formula & space group & system & functional & length of the most stretched Cd–Se bond at 17.5% shear strain [Å] & length of the most stretched Cd–Se bond at 21% shear strain [Å] & length of the most stretched Cd–Se bond at 24.5% shear strain [Å] & length of the most stretched Cd–Se bond at 28% shear strain [Å] & length of the most stretched Cd–Se bond at 31.5% shear strain [Å] & length of the most stretched Cd–Se bond at 35% shear strain [Å] \\
\hline
CdSe & P63mc & wurtzite structure, in shear on (0001) along [1-100], other stresses relaxed & r2SCAN meta-GGA & 2.688 & 2.704 & 2.726 & 2.756 & 2.801 & 2.897 \\